First-principles data

rev-vdW-DF2 run on alpha-cristobalite SiO₂ (101) surface carrying 4.9 × 10¹⁴ single silanols/cm², band of the umbrella of CH3 bonded to O (3 modes per cell) at the reacting site before the step O-Hf(OMe)3* + H2O → O-Hf(OH)(OMe)2* + MeOH (earlier: Hf(OMe)4 monomer binds at O-H and loses OMe as MeOH), supercell cross-section 1.6 nm² (remark: such values missed their lab check in r2SCAN+rVV10) finished: intensity-weighted mean harmonic frequency = 1427 cm-1